{"formula": "N vacancy with 2 H atoms added near the interface between Al2O3 and Al0.25Ga0.75N(0001)", "case": "d = 1.5 Å into Al0.25Ga0.75N, interface 1: Ga-polar Al0.25Ga0.75N(0001)/Al2O3", "xc": "r²SCAN", "remark": "one site in one model; the defect moves or rebonds away from this site; not checked against measurements", "binding energy (positive if bound) relative to 2 separate atoms of interstitial H 5.0 Å into the Al0.25Ga0.75N (Fermi level at the CBM of Al0.25Ga0.75N) [eV]": 2.95}